Calculated properties

* reaction Mo((CH3)3CN)2(N(CH3)2)2* → Mo(CH3C(CH2)(CH3)N)((CH3)3CN)(N(CH3)2)2* + H* on Si-terminated tetragonal MoSi2(112) precovered with 4.8 H per nm², in-plane cell area 1.65 nm²: harmonic transition-state theory on RPBE//rev-vdW-DF2 (remark: may be too fast, as any rise to the separated fragments isn't counted; the reactant is unbound in this method, so this means little) log10 k<sub>fwd</sub> (s⁻¹) at 200 °C -5.8, log10 k<sub>fwd</sub> (s⁻¹) at 300 °C -2.5, log10 k<sub>fwd</sub> (s⁻¹) at 400 °C -0.2
* a-Ga-Zn-O (cation ratio Ga:Zn = 2:1), O atom (bonded to 2 Ga and 2 Zn; 2.74 Å from the defect) at an O vacancy holding one H (charge +1; as H on metal; the missing O was bonded to 2 Ga and 1 Zn; nearest metals Ga at 1.7 Å, Zn at 2.0 Å, Ga at 2.5 Å, Zn at 2.9 Å and Ga at 3.1 Å): r2SCAN meta-GGA (remark: not checked against measurements; a learned potential made the glass; includes a lasting rearrangement of the glass; without the cell's charged background, about 0.2 eV higher per unit of positive charge; with the core hole its sign may differ) initial-state O 1s binding energy relative to the average for oxygen in the defect-free film -0.01 eV, change in the atom's initial-state O 1s binding energy on introducing the defect 0.01 eV
* wurtzite GaN, cobalt substitutional on gallium, charge state +2: DFT (PBEsol) (remark: from a small supercell, whose images affect the defect strongly) Co-N bond length (4 nearest N atoms) 1.81 Å, Co–N bond-stretching force constant (4 nearest N neighbours) 10.1 eV/Å²
* CoCp(CO)2 adsorbed on Co/Si-terminated CoSi(100) precovered with 5.1 I per nm², 1.56 nm² cell: rev-vdW-DF2 (remark: a rough estimate, and no saddle) energy barrier for the molecule to penetrate the adlayer, relative to the gas phase 1.17 eV
* atomic F adsorbed on Ru/Si-terminated CsCl-type RuSi(110) precovered with 14.4 Ru per nm², in-plane cell area 0.97 nm²: optB88-vdW//rev-vdW-DF2 (remark: the same calculation in rev-vdW-DF2 missed its lab check on clean surfaces; the surface itself rearranges; the program warned about an electronic state) E<sub>ads</sub> (negative if bound) -4.90 eV, adsorption energy relative to that on the clean surface (positive = destabilized) -0.10 eV
* MoO(CH<sub>3</sub>)<sub>3</sub>Cl + Al(CH<sub>3</sub>)<sub>3</sub> → MoO(CH<sub>3</sub>)<sub>4</sub> + Al(CH<sub>3</sub>)<sub>2</sub>Cl (gas-phase ligand exchange): ωB97X-D3(BJ) new Mo–C bond length in the first product 2.11 Å, MBO of the newly formed Mo–C bond in product 1 1.07, Mo Hirshfeld charge (first product) 0.82 e, Al–Cl internuclear separation for the new bond in the second-listed product 2.11 Å, MBO of the newly formed Al–Cl bond in product 2 1.14, Hirshfeld charge at the Al center of the second product 0.58 e
* solid Tb(C5H4SiMe3)3 (C5H4SiMe3 has SMILES C[Si](C)(C)c1cc[cH-]c1), crystalline molecular solid, Pbca phase, Z = 8 per primitive cell: PBE0-D4//rev-vdW-DF2 (remark: the same calculation in rev-vdW-DF2 missed its lab check on differences between like compounds) energy of sublimation in the static-lattice approximation 133.7 kJ mol⁻¹, heat of sublimation at 298 K (approximated as static energy − 2RT) 128.7 kJ mol⁻¹, D4 dispersion correction to the static sublimation energy 154.7 kJ mol⁻¹
* reaction Co(tmeda)Cl2(g) + 5/2 Al(CH3)2Cl(g) → CoAl(s) + 3/2 AlCl3(g) + 9/2 C2H2(g) + 2 HCN(g) + 10 H2(g), tmeda: tetramethylethylenediamine: r²SCAN+rVV10//rev-vdW-DF2 (remark: this method missed its lab check, putting depositions too far uphill) ZPE-uncorrected reaction energy (electronic energies only) 17.94 eV, thermodynamic driving force as ΔG of reaction at 200 °C, each gas at 1 bar 6.53 eV, thermodynamic driving force as ΔG of reaction at 300 °C, each gas at 1 bar 4.67 eV, thermodynamic driving force as ΔG of reaction at 400 °C, each gas at 1 bar 2.78 eV
* the reaction RuCp2* + O* → Ru(cyclo[CCHCHCHCH])(Cp)* + OH* on Ru(10-11): harmonic transition-state theory on rev-vdW-DF2 (remark: this method missed its lab check on barriers; an adsorbate's ring lies on the surface, and has nearly left its metal) common logarithm of the rate constant of the back reaction in s⁻¹ per site, at 300 °C and unit coverages -16.4
* Ga<sub>2</sub>O<sub>3</sub> with an amorphous structure, O atom (neighbours Ga at 1.83 Å (which has 4 O), Ga at 1.89 Å (5 O), Ga at 2.01 Å (6 O)), defect-free quenched configuration #6, spectral broadening 1 eV, measured ZnO peak used as the energy calibration standard: r²SCAN with a full core hole (remark: such values missed their lab check; a learned potential made the glass) O K-edge absorption threshold (taken at a cross-section of 0.25 Mb) 532.82 eV, centre of gravity of the oxygen K-edge X-ray absorption spectrum over 528–548 eV 538.85 eV, O K-edge XAS peak position (1st of 2 peaks) 536.0 eV, position of the 2nd of 2 oxygen K-edge absorption peaks 539.5 eV
* tetragonal (P42/nmc) HfO2 with Sc on 12.5% of the cation sites and compensating vacancies on 3.12% of the O sites, clamped to the polar phase's (111) plane at +2% biaxial strain, in its own lowest orientation, one quasi-random Hf28Sc4O62 cell: DFT-LDA (remark: the same calculation in r2SCAN+rVV10 missed its lab check; the tetragonal cell is distorted, and is tetragonal only on average) energy referenced to the polar Pca21 film -13.9 meV per formula unit
* CH<sub>2</sub>CH* → C<sub>2</sub>H<sub>2</sub>* + H* on Si-terminated HfSi(210) (b < c < a): optB88-vdW//rev-vdW-DF2 (remark: the same calculation in rev-vdW-DF2 missed its lab check) E<sub>TS</sub> − E<sub>IS</sub>, with the adsorbed reactant as initial state 1.11 eV
* (110) ZnF<sub>2</sub>, ligand transfer F* + SiBr4 → Br* + SiFBr3, which hands Br to a top Zn atom (originally bonded to 5 F), surface area of 1.65 nm² per cell: transition-state theory on rev-vdW-DF2//r²SCAN+rVV10 (remark: r2SCAN+rVV10 missed its lab check on barriers) common logarithm of the reaction frequency per free site in s⁻¹ at 150 °C, gas supplied at 1 Torr 0.5, common logarithm of the reaction frequency per free site in s⁻¹ at 250 °C, gas supplied at 1 Torr 0.4, common logarithm of the reaction frequency per free site in s⁻¹ at 350 °C, gas supplied at 1 Torr 0.4, log10 of the first-order rate constant in s⁻¹ for reaction of the adsorbed reactant at 150 °C 4.9, log10 of the first-order rate constant in s⁻¹ for reaction of the adsorbed reactant at 250 °C 6.3, log10 of the first-order rate constant in s⁻¹ for reaction of the adsorbed reactant at 350 °C 7.2
* potassium tantalum oxide KTaO<sub>3</sub> (space group #221), (100) surface, cubic perovskite structure, 16.0 Å slab, relaxed in the 1×1 cell, cut between atomic planes 2.00 Å apart, with K and O outermost on one side and Ta and O on the other: r2SCAN meta-GGA (remark: may depend on the slab's thickness) electron work function (on the side cut with K and O outermost) 4.6 eV, electron work function (on the side cut with Ta and O outermost) 3.3 eV
* the gas-phase dissociative ionization e⁻ + HNsBu2 → CH3CH2CHNHCH(CH3)CH2CH3⁺ + CH3 + 2 e⁻, parent molecule: di-sec-butylamine: CCSD(T)//ωB97X-D3(BJ) thermochemical threshold E<sub>th</sub>(0 K) 8.39 eV
* hafnium zirconium oxide HfZrO<sub>4</sub> (space group #7), iron substitutional on hafnium, total magnetization (μB): 5 for q = -1, 4 for q = -2: DD-r²SCAN (remark: such barriers missed their lab check, and real ones can be far lower) ΔE<sub>b</sub> for e⁻ capture (Marcus), initial charge state -1 0.52 eV
* amorphous In-Ga-Zn-O (In:Ga:Zn = 2:1:3), O atom (bonded to 1 In and 3 Zn; 2.65 Å from the defect) at an O vacancy holding one H (charge -1; as H on metal; the missing O was bonded to 2 In and 2 Zn; nearest metals Zn at 1.7 Å, In at 1.8 Å, Zn at 2.0 Å, In at 2.4 Å and In at 3.5 Å): r2SCAN meta-GGA (remark: such values missed their lab check; a learned potential made the glass; it may ionize in a larger cell; metals trap two of the electrons, and in HSE06 such forms are almost never as stable as charge +1) ¹⁷O quadrupole coupling constant (C_Q) -2.84 MHz, asymmetry η<sub>Q</sub> of the quadrupole coupling tensor 0.50
* zincblende SiGe, manganese substitutional on silicon, an ordered alloy, charge +1, spin 1, about Td symmetry, nucleus: Si with 4 Ge at 2.40 Å, 5.55 Å from the atom with the most spin, mean of 6 alike: r²SCAN on HSE06 geometries (remark: may be spin-contaminated; the isotropic part lacks core polarization) A<sub>iso</sub>(²⁹Si) -0.56 MHz, anisotropic part b of the silicon-29 hyperfine interaction (where A∥ = a + 2b) -0.26 MHz
* pristine Rh(111), ordered monolayer of the phosphonic acid C7H9O3P (R-PO(OH)2 → RPO3H* + ½ H2, R = benzyl), 3.22 molecules/nm², 1 per cell: rev-vdW-DF2 (remark: this kind of calculation missed its lab check; such tilts were far too large) polar angle of the tail axis measured from the substrate normal 58 degrees
* the gas-phase protolysis MoOCl4 + CH3C(O)OH → MoO(CH3C(O)O)Cl3 + HCl: r²SCAN-D4//ωB97X-D3(BJ) (remark: the same calculation in ωB97M-V missed its lab check on transition metals' reaction enthalpies) reaction enthalpy ΔH<sub>r</sub> (298 K) -11.7 kJ mol⁻¹
* β-Si<sub>3</sub>N<sub>4</sub>(0001) terminated with 6.0 NH<sub>2</sub>/nm² and 6.0 NH/nm², etch step (*N)2(*NH)Si(NH2) + HCl(g) → (*N)2(*NH)SiCl + NH3(g) (HCl replacing NH2), surface area of 1.50 nm² per cell: transition-state theory on RPBE//r²SCAN+rVV10 (remark: r2SCAN+rVV10 missed its lab check on barriers; a higher saddle may lie on the way; the saddle covers only a later part of the step; this method's largest rise lies between other states) log10 of the first-order rate constant in s⁻¹ for reaction of the adsorbed reactant at 25 °C -18.5, log10 of the first-order rate constant in s⁻¹ for reaction of the adsorbed reactant at 250 °C -4.9, log10 of the first-order rate constant in s⁻¹ for reaction of the adsorbed reactant at 600 °C 2.3
* dissociation of adsorbed Si<sub>2</sub>Cl<sub>6</sub> into 2 SiCl<sub>3</sub>* on Si-terminated Mo<sub>3</sub>Si(110) precovered with 3.0 PF<sub>3</sub> nm⁻², in-plane cell area 1.35 nm²: rev-vdW-DF2 (remark: this method missed its lab check on clean surfaces' barriers; the layer rearranges into a higher form than its reference, and a lower one may exist; only an estimate, as no saddle converged; it binds differently on the clean surface; the clean surface's value is doubtful) E<sub>TS</sub>(covered) − E<sub>TS</sub>(clean), both relative to the gas phase 0.61 eV
* gas-phase silylation MoH2Cp2 + SiHCl3 → MoH(SiCl3)Cp2 + H2: transition-state theory with Eckart tunneling on ωB97M-V//ωB97X-D3(BJ) (remark: not checked against measurements; part of the path wasn't followed, so the barrier may be higher) log₁₀ of the rate coefficient in cm³ molecule⁻¹ s⁻¹ at 100 °C in the high-pressure limit -35.5, log₁₀ of the rate coefficient in cm³ molecule⁻¹ s⁻¹ at 200 °C in the high-pressure limit -30.9, log₁₀ of the rate coefficient in cm³ molecule⁻¹ s⁻¹ at 300 °C in the high-pressure limit -27.9, log₁₀ of the rate coefficient in cm³ molecule⁻¹ s⁻¹ at 400 °C in the high-pressure limit -25.7
* acid hydrolysis of the Si-H bond of Si(GeH<sub>3</sub>)<sub>3</sub>-H (a cluster model of SiGe) with H<sub>3</sub>O⁺ in aqueous solution, explicit solvation by 3 extra waters, 1 molar etchant, direct channel, not via an adduct: PBE0-D3(BJ)/SMD//B3LYP-D4 (remark: this method missed its lab check; probably too high, as the hydronium must stay beside the bond) Gibbs free energy barrier at 25 °C (largest rise from the reactants or any preceding minimum) 134.5 kJ mol⁻¹, decadic logarithm of the Eyring–Polanyi rate per bond in s⁻¹ at 25 °C with etchant at 1 mol dm⁻³ -10.8
* oxygen vacancy (V_O) in amorphous indium tin oxide with In:Sn = 5:1, averaged over sites, Fermi level at E<sub>C</sub>, chemical potential from ½O<sub>2</sub>: r2SCAN meta-GGA (remark: a learned potential made the glass; not checked against measurements) formation energy of the defect in the +2 charge state 1.54 eV
* one HF molecule on free-standing monolayer h-BN with a 13-atom hole (the three rings about one B) whose 9 rim atoms each carry one H: rev-vdW-DF2 on r²SCAN+rVV10 geometries (remark: r2SCAN+rVV10 missed its lab check on the few such cases measured; partly strain, at r2SCAN+rVV10's lattice constant; only a gas that has settled in a well meets a barrier) permeation transition-state energy relative to the gas phase -0.176 eV
* a-InGaZnO<sub>4</sub> surface with an areal OH density of 6.9 × 10¹⁴ cm⁻², reaction OH* + EtSH → SEt* + H2O (surface group's replacement), in-plane supercell area of 1.16 nm²: transition-state theory on RPBE//r²SCAN+rVV10 (remark: not checked against measurements; one patch of a glass that a learned potential made) log10 of the number of barrier crossings per second per free site from the gas at 1 Torr and 200 °C -8.9, log10 of the number of barrier crossings per second per free site from the gas at 1 Torr and 300 °C -7.3, log10 of the number of barrier crossings per second per free site from the gas at 1 Torr and 400 °C -6.1
* a-In-Ga-O (cation ratio In:Ga = 1:2), O atom (bonded to 2 Ga; 2.08 Å from the defect) at interstitial H (charge -1; as a hydroxyl; nearest metals Ga at 2.5 Å, In at 2.7 Å, Ga at 3.1 Å, In at 3.2 Å and Ga at 3.2 Å): HSE06 on r²SCAN geometries (remark: such values missed their lab check; a learned potential made the glass; the structure isn't a minimum in HSE06; metals trap two of the electrons, and in HSE06 such forms are almost never as stable as charge +1; includes a lasting rearrangement of the glass) ¹⁷O quadrupole coupling constant (C_Q) 5.36 MHz
* heavily carbon-doped AlP (F-43m, 1.5×10²¹ dopant atoms/cm³ on 6.25% of the phosphorus sites), periodically doped with neutral impurities, r2SCAN cell parameters from before doping, excluding SOC: r2SCAN meta-GGA (remark: not checked against measurements) zone-folding-corrected Fermi velocity ratio v<sub>F</sub>(doped)/v<sub>F</sub>(undoped band) 0.98, unfolded spectral weight at the Fermi level 96 %, site-projected band weight on C (Fermi surface) 3.1 %, host band weight on the substitution site before doping (at the Fermi surface) 5.2 %
* initially bare Al(111), then modified (added O: 3.6 per nm²), recoil ejection of AlO from the surface, kick along the outward normal to the group AlO as a whole with ligands that it shared with its neighbours, which has 6 Al-Al, 1 Al-O and 2 O-Al bonds to the surface and whose Al lies 0.61 Å below the highest atom, 0.83 nm² cell at 0 K: r²SCAN molecular dynamics (remark: not checked against measurements) estimated kinetic energy of outward center-of-mass motion of escaped AlO for a recoil of 12.33 eV 0.74 eV, estimated kinetic energy of outward center-of-mass motion of escaped AlO for a recoil of 12.7 eV 1.96 eV, estimated kinetic energy of outward center-of-mass motion of escaped AlO for a recoil of 14.2 eV 4.73 eV
* La at the Σ3 (112)[1-10] symmetric tilt grain boundary of bcc Mo, one impurity atom per 0.73 nm²: r2SCAN meta-GGA (remark: only its sign was checked against measurements) effect of solute on work of separation, per solute atom, Rice-Wang (positive = cohesion-enhancing, negative = embrittling), without solute rearrangement to other surface sites -4.33 eV, solute-induced change in work of separation, without solute migration to a more stable surface site -0.95 J/m^2
* amorphous In-Ga-Zn-O (In:Ga:Zn = 1:2:1), O atom (bonded to 2 Ga and 1 Zn; 3.70 Å from the defect) at interstitial H (charge +1; as a hydroxyl; nearest metals Ga at 2.4 Å, Ga at 2.4 Å, Zn at 2.6 Å, Zn at 2.7 Å and In at 2.8 Å): r2SCAN meta-GGA (remark: such values missed their lab check; a learned potential made the glass) ¹⁷O quadrupole coupling constant (C_Q) 5.61 MHz, asymmetry η<sub>Q</sub> of the quadrupole coupling tensor 0.55